Simulation summary

Crystal, Symmetry, Case, Functional, Remark, ²⁷Al C_Q [MHz], net unpaired spin inside the atomic Voronoi polyhedron [electrons]
alpha-Al2O3, -, "(Hf(Al) + Ga(Al)) complex, charge 0, spin 1/2, about C3 symmetry, nucleus: Al with 6 O at 1.80 to 2.00 Å, 3.79 Å from the atom with the most spin, mean of 3 alike", PBEsol on HSE06 geometries, this charge is never the stable one, -4.78, 0.004
wurtzite AlN, P63mc, "Ca on Al's site next to Zn on Al's site, charge +1, spin 3/2, about Cs symmetry, nucleus: Al with 4 N at 1.86 to 1.90 Å, 1.9 Å from the atom with the most spin, mean of 2 alike, the higher in isotropic coupling's size of 2 such", r2SCAN on HSE06 geometries, a state with opposed spins is lower; the ground state is unsure, 5.36, -0.006